DFT results

When Al3InNP3 (#8) is calculated with r²SCAN, the average nearest-neighbor distance for indium atoms is 2.282 Å and the average nearest-neighbor distance for aluminum atoms is 2.037 Å.
We ran r²SCAN on Al2In3NAs4 (#8) and found that its average nearest-neighbor distance for indium atoms is 2.376 Å and its average nearest-neighbor distance for aluminum atoms is 2.155 Å.